We ran VASP (PBEsol with hybrid band edges) on a crystal of BAs grown at anion share 1 and a temperature of 900 °C, with beryllium doping of 10^18 per cm³ and found that its log₁₀(p/cm⁻³) is 17.85, its acceptor ionisation energy is 0.0474 eV, its log10 of the solubility limit in cm⁻³ is 19.22 and its supersaturation in energy terms is -0.574 eV.

When 4H-SiC with aluminum doping of 10^18.6 cm⁻³ for a growth temperature of 1800 °C and an anion share of 0.8 is calculated with VASP (PBEsol with hybrid band edges), the log₁₀(p/cm⁻³) is 16.31, the base-10 logarithm of the compensating charge per cubic centimeter is 14.7, the log10 of the solubility limit in cm⁻³ is 19.77 and the supersaturation in energy terms is -0.853 eV.

When a crystal of GaSb grown at anion share 0.5 and a temperature of 400 °C, with cadmium doping of 10^17.4 per cm³ is calculated with VASP (PBEsol with hybrid band edges), the log₁₀(p/cm⁻³) is 17.53, the base-10 logarithm of the compensating charge per cubic centimeter is 12.12 and the supersaturation in energy terms is -0.449 eV.

When beryllium-doped BAs containing 40 mol% BP, with a dopant concentration of 10^19.7 cm⁻³, grown at 900 °C and anion share 0.5 is calculated with VASP (PBEsol), the log₁₀(p/cm⁻³) is 19.70, the acceptor ionisation energy is 0.0556 eV, the log10 of the solubility limit in cm⁻³ is 19.58 and the supersaturation in energy terms is 0.0561 eV.

We ran HSE06 defect energies with mass action on a crystal of MoS$_{2}$ grown at anion share 0.3 and a temperature of 700 °C, with niobium doping of 10^19.3 per cm³ and found that its log₁₀(p/cm⁻³) is 18.19, its log10 of the solubility limit in cm⁻³ is 20.13 and its supersaturation in energy terms is -0.295 eV.

We ran our DFT code (r2SCAN) on beryllium-doped GaAs with a dopant concentration of 10^18.55 cm⁻³, annealed at 550 °C after growth at 1000 °C, an anion share of 0.57 and a hydrogen partial pressure of 10^−1 bar and found that its log₁₀(p/cm⁻³) is 18.55, its acceptor ionisation energy is 0.0202 eV, its base-10 logarithm of the compensating charge per cubic centimeter is 14.05 and its supersaturation in energy terms is -1.27 eV.

We ran VASP (PBEsol with hybrid band edges) on thallium-doped SnS with a dopant concentration of 10^20.42 cm⁻³, annealed at 275 °C after growth at 700 °C, an anion share of 1 and a hydrogen partial pressure of 10^−2.5 bar (remark: hydrogen from H2 or its compound with the anion, whichever gives it the lower chemical potential) and found that its log₁₀(p/cm⁻³) is 20.42, its base-10 logarithm of the compensating charge per cubic centimeter is 16.93 and its supersaturation in energy terms is -0.150 eV.

We ran HSE06 defect energies in mass action on 4H-SiC with aluminum doping of 10^18.4 cm⁻³ for a growth temperature of 1625 °C and an anion share of 0.9 and found that its log₁₀(p/cm⁻³) is 17.34, its base-10 logarithm of the compensating charge per cubic centimeter is 12.95 and its supersaturation in energy terms is -0.781 eV.

When CuGaO$_{2}$ grown at 1100 °C (anion share 0.4, Cu share 1) with Mg at a doping level of 10^20.2 cm⁻³ is calculated with our DFT code (r2SCAN), the log₁₀(p/cm⁻³) is 19.97, the base-10 logarithm of the compensating charge per cubic centimeter is 15.3 and the supersaturation in energy terms is -0.746 eV.

We ran VASP (PBEsol with hybrid band edges) on niobium-doped WSe$_{2}$ with a dopant concentration of 10^20.5 cm⁻³, annealed at 800 °C after growth at 1100 °C, an anion share of 0.5 and a hydrogen partial pressure of 10^0 bar and found that its log₁₀(p/cm⁻³) is 20.50, its acceptor ionisation energy is 0.139 eV, its log10 of the solubility limit in cm⁻³ is 20.93 and its supersaturation in energy terms is -0.245 eV.

We ran VASP (PBEsol with hybrid band edges) on a crystal of GaP grown at anion share 0.5 and a temperature of 900 °C, with zinc doping of 10^18.5 per cm³ and found that its log₁₀(p/cm⁻³) is 18.35, its acceptor ionisation energy is 0.0451 eV, its base-10 logarithm of the compensating charge per cubic centimeter is 16.04, its log10 of the solubility limit in cm⁻³ is 19.90 and its supersaturation in energy terms is -0.442 eV.

We ran HSE06 defect energies with mass action on niobium-doped MoTe$_{2}$ with a dopant concentration of 10^20.35 cm⁻³, annealed at 675 °C after growth at 800 °C, an anion share of 0.6 and a hydrogen partial pressure of 10^−4 bar and found that its log₁₀(p/cm⁻³) is 19.97, its log10 of the solubility limit in cm⁻³ is 21.03 and its supersaturation in energy terms is -0.341 eV.

When GaAs, doped with 10^20 cm⁻³ Zn, grown at 900 °C with anion share 0.3 is calculated with VASP (PBEsol with hybrid band edges), the log₁₀(p/cm⁻³) is 19.92, the acceptor ionisation energy is 0.0223 eV, the base-10 logarithm of the compensating charge per cubic centimeter is 18.89 and the supersaturation in energy terms is 0.0692 eV.

When CuI with 20% CuBr, doped with 10^16.5 cm⁻³ Li, grown at 350 °C with anion share 1 is calculated with VASP (PBEsol with hybrid band edges), the log₁₀(p/cm⁻³) is 19.19, the acceptor ionisation energy is 0.167 eV and the base-10 logarithm of the compensating charge per cubic centimeter is 18.25.

When 4H-SiC with aluminum and germanium doping concentrations of 10^17.1 and 10^16.2 cm^-3, respectively, grown at 1300 °C and anion share 0.8 is calculated with our DFT code (r2SCAN), the log₁₀(p/cm⁻³) is 16.81 and the supersaturation in energy terms is -1.10 eV.

We ran our DFT code (r2SCAN) on lithium-doped SnS with a dopant concentration of 10^19 cm⁻³, annealed at 275 °C after growth at 400 °C, an anion share of 1 and a hydrogen partial pressure of 10^−2.5 bar (remark: hydrogen from H2 or its compound with the anion, whichever gives it the lower chemical potential) and found that its log₁₀(p/cm⁻³) is 19.80, its log10 of the solubility limit in cm⁻³ is 20.37 and its supersaturation in energy terms is -0.318 eV.

When a crystal of BAs grown at anion share 0 and a temperature of 900 °C, with beryllium doping of 10^18.78 per cm³ is calculated with HSE (25% exact exchange, 33% in cubic BN) defect energies in mass action, the log₁₀(p/cm⁻³) is 18.78 and the supersaturation in energy terms is -0.140 eV.

We ran VASP (PBEsol with hybrid band edges) on gallium-doped silicon grown at 1200 °C with a dopant concentration of 10^19.71 cm⁻³ and found that its log₁₀(p/cm⁻³) is 19.71, its base-10 logarithm of the compensating charge per cubic centimeter is 15.25 and its supersaturation in energy terms is -0.185 eV.

We ran VASP (PBEsol) on ZnTe (Li doping 10^17.35/cm³, S doping 10^20.7/cm³, growth temp. 770°C, anion share 1) and found that its log₁₀(p/cm⁻³) is 19.00, its base-10 logarithm of the compensating charge per cubic centimeter is 13.53 and its supersaturation in energy terms is 0.0545 eV.

We ran our DFT code (r2SCAN) on a crystal of GaSb grown at anion share 1 and a temperature of 700 °C, with beryllium doping of 10^20.7 per cm³ and found that its log₁₀(p/cm⁻³) is 20.69 and its log10 of the solubility limit in cm⁻³ is 20.65.

When ZnTe incorporating 3% MgTe and 10^18.3 lithium atoms per cm³, grown at 1000 °C with anion share 0.55 under a hydrogen pressure of 10^0 bar and subsequently heat-treated at 450 °C is calculated with our DFT code (r2SCAN), the log₁₀(p/cm⁻³) is 18.66, the log10 of the solubility limit in cm⁻³ is 20.64 and the supersaturation in energy terms is -0.779 eV.

We ran our DFT code (r2SCAN) on MoS$_{2}$ incorporating 30% WS$_{2}$ and 10^20.7 tantalum atoms per cm³, grown at 800 °C with anion share 0.75 under a hydrogen pressure of 10^−4 bar and subsequently heat-treated at 675 °C (remark: hydrogen from H2 or its compound with the anion, whichever gives it the lower chemical potential) and found that its log₁₀(p/cm⁻³) is 20.70, its acceptor ionisation energy is 0.102 eV and its supersaturation in energy terms is 0.0272 eV.

When GaSb with 10% AlSb, doped with 10^18.5 cm⁻³ Mg, grown at 525 °C with anion share 0.2 is calculated with VASP (PBEsol), the log₁₀(p/cm⁻³) is 19.13, the base-10 logarithm of the compensating charge per cubic centimeter is 13.64 and the supersaturation in energy terms is -0.235 eV.

We ran our DFT code (r2SCAN) on a crystal of GaSb grown at anion share 0.75 and a temperature of 700 °C, with magnesium doping of 10^20.45 per cm³ and found that its log₁₀(p/cm⁻³) is 20.44, its log10 of the solubility limit in cm⁻³ is 20.07 and its supersaturation in energy terms is 0.233 eV.

We ran VASP (PBEsol with hybrid band edges) on WS$_{2}$ incorporating 30% MoS$_{2}$ and 10^20.7 niobium atoms per cm³, grown at 900 °C with anion share 0.7 under a hydrogen pressure of 10^−4 bar and subsequently heat-treated at 550 °C (remark: hydrogen from H2 or its compound with the anion, whichever gives it the lower chemical potential) and found that its log₁₀(p/cm⁻³) is 20.70, its log10 of the solubility limit in cm⁻³ is 20.41 and its supersaturation in energy terms is 0.290 eV.

We ran our DFT code (r2SCAN) on gallium-doped Ge–50% Si alloy grown at 750 °C with a dopant concentration of 10^17.9 cm⁻³ and found that its log₁₀(p/cm⁻³) is 17.81 and its supersaturation in energy terms is -0.883 eV.

When GaAs incorporating 50% GaP and 10^17.45 zinc atoms per cm³, grown at 800 °C with anion share 0.45 under a hydrogen pressure of 10^−1 bar and subsequently heat-treated at 550 °C is calculated with VASP (PBEsol with hybrid band edges), the log₁₀(p/cm⁻³) is 17.40, the log10 of the solubility limit in cm⁻³ is 19.59 and the supersaturation in energy terms is -0.875 eV.

We ran VASP (PBEsol) on gallium-doped germanium grown at 700 °C with a dopant concentration of 10^20 cm⁻³ and found that its log₁₀(p/cm⁻³) is 20.00, its acceptor ionisation energy is 0.00790 eV and its supersaturation in energy terms is -0.580 eV.

We ran VASP (PBEsol with hybrid band edges) on a crystal of GaSe grown at anion share 1 and a temperature of 900 °C, with zinc doping of 10^18.1 per cm³ and found that its log₁₀(p/cm⁻³) is 15.70, its base-10 logarithm of the compensating charge per cubic centimeter is 17.48 and its supersaturation in energy terms is 0.00613 eV.

We ran VASP (PBEsol) on a crystal of SnSe grown at anion share 1 and a temperature of 700 °C, with sodium doping of 10^19.75 per cm³ and found that its log₁₀(p/cm⁻³) is 20.50, its base-10 logarithm of the compensating charge per cubic centimeter is 15.73, its log10 of the solubility limit in cm⁻³ is 20.87 and its supersaturation in energy terms is -0.381 eV.

When a crystal of GaSb grown at anion share 0.6 and a temperature of 700 °C, with zinc doping of 10^20.21 per cm³ is calculated with VASP (PBEsol), the log₁₀(p/cm⁻³) is 20.21, the acceptor ionisation energy is 0.0105 eV, the base-10 logarithm of the compensating charge per cubic centimeter is 15.8 and the supersaturation in energy terms is -0.382 eV.

We ran our DFT code (r2SCAN) on a crystal of InP grown at anion share 1 and a temperature of 1000 °C, with magnesium doping of 10^18.4 per cm³ and found that its log₁₀(p/cm⁻³) is 18.31, its base-10 logarithm of the compensating charge per cubic centimeter is 15.77 and its supersaturation in energy terms is 0.0200 eV.